DFT results

[SevenNet-0 (machine-learned potential)] CsTlSiCl5Br (No. 44): volume = 31.3 Å³/atom